DFT results

Calculations on the band of the bend of OH bonded to two Al (the highest in wavenumber of 3 such; 4 modes per cell) at the reacting site before the step O-H* + O-HfCl3* → (O)2HfCl2* + HCl (earlier: HfCl4 binds at O-H and loses Cl as HCl) on hydroxylated alpha-Al2O3 (0001) carrying 15.3 × 10¹⁴ bridging OH/cm² (1.4 nm² supercell) with rev-vdW-DF2 (remark: such values missed their lab check in r2SCAN+rVV10) yield a harmonic wavenumber (intensity-weighted mean) of 930 cm-1.
With r2SCAN+rVV10, we obtain for a gain peak (mostly the umbrella of CH3 bonded to Si) in the infrared difference spectrum (after less before, reacting groups only, field normal to the surface, 20 cm-1 line width) of the step SiH3CH3(g) → SiH2CH3* + H* (at an adatom and the nearest rest atom (bare Si and bare Si)) on clean Si(111)-2×2 with adatoms (1.5 nm² cell) (remark: the product may have lower forms) a harmonic wavenumber of 1261 cm-1.
With r2SCAN+rVV10, we obtain for the band of the Si-O stretch of OH bonded to Si (mixed with the motion of the slab's own bonds; one mode per cell) at the reacting site after the step O-H* + Hf(OMe)4 → O-Hf(OMe)3* + MeOH on hydroxylated α-cristobalite SiO2(101) (single silanols, 4.9 OH/nm²) (1.6 nm² supercell) (remark: such values missed their lab check in r2SCAN+rVV10; the product may have lower forms) a harmonic wavenumber of 958 cm-1 and a harmonic wavenumber with D in place of H of 958 cm-1.
Calculations on the band of the rock of CH2 bonded to C and N (mixed with the rock of CH3 bonded to C; rock of NH2 bonded to Si; the lower in wavenumber of 2 such; one mode per cell) at the reacting site after the step N-H* + Hf(NEtMe)4 → N-Hf(NEtMe)3* + HNEtMe on β-Si3N4(0001) with NH2 and NH coverages of 6.0 and 6.0 nm⁻² (1.5 nm² supercell) with r2SCAN+rVV10 (remark: such values missed their lab check in r2SCAN+rVV10; the product may have lower forms) yield a harmonic wavenumber of 807 cm-1.
Calculations on a complex of boron substituting for silicon and interstitial carbon (B_Si–C_i) in 4H-silicon carbide [No. 186] (4H polytype, charge 0, Cs symmetry, local vibrational mode: the highest of 5, shared by the defect's B and C) with PBEsol at r2SCAN's lattice yield a harmonic wavenumber of 1351 cm-1.